Simulation summary

crystal, space group, theory, minimum direct band gap (evGW0) [eV]
YSrF₅, "C2/c, monoclinic", evGW0 from r²SCAN, 12.10
Ca6TiO8, Fm-3m, evGW0 from r²SCAN, 6.59
AlTaO4, C2/m, evGW0 from r²SCAN, 7.39
Y₂BaF₈, "C2/m, monoclinic", evGW0 from r²SCAN, 12.18